First-principles data

At the HSE06+D3(BJ)//r2SCAN+rVV10 level, Bi_4 supported on non-terminated Si(100) with a p(2×2) buckled-dimer structure (lowest-energy structure found, unreacted with the surface) (remark: the same calculation in r2SCAN+rVV10 missed its lab check) shows an energy gain per atom on clustering of isolated adatoms (positive if clustering is favourable) of 0.61 eV, a cohesive energy per atom of the adsorbed cluster, including its bonding to the surface, vs. free atoms (positive = bound) of 3.45 eV and a dissociation energy into adsorbed 2-atom and 2-atom clusters of -0.57 eV.